{"compound": "clean Co(0001)", "system": "surface Co atom (bonded to 9 Co, and to 2 C of the adsorbate; 0.1 Å above the adsorbate-free surface's top heavy atom; one of 2 alike) beside reacted PhSH (split into C6H5S (on Co) and H (on Co)), coverage 1.19 per nm²", "method": "r2SCAN+rVV10", "remark": "other products may be lower", "smallest bond length d(Co–Co) [Å]": 2.44, "d_max(Co–Co) [Å]": 2.58, "minimum Co–C bond distance to the adsorbed species [Å]": 2.04, "longest Co–C bond length to the adsorbate [Å]": 2.36}